Computed values

Al$_{4}$Pt [C2/m]; r2SCAN meta-GGA; spin polarization of the current (negative for minority spin): 0.00 %; minimum plasma frequency over all directions: 1.93 eV; ω$_{p}$ (maximum over directions): 2.45 eV; resistivity–mean free path product: 65.7 10⁻¹⁶ Ω m²; best-axis ρλ product: 54.7 10⁻¹⁶ Ω m²; product of bulk resistivity and mean free path along the least favourable axis: 88.6 10⁻¹⁶ Ω m²